Calculated properties

Calculations on a freestanding sheet of Pt₆SSe₁₀Te with r2SCAN (remark: doubtful: it includes the strain energy of another functional's geometry) yield a mixing energy relative to isostructural Pt₃Se₅S and Pt₃TeSe₅ sheets of -0.357 meV atom⁻¹.